Q: What does DFT-r2SCAN give for Mg4Al3 in P63/m?
A: The first-neighbor distance r(Mg–Al) is 2.89 Å.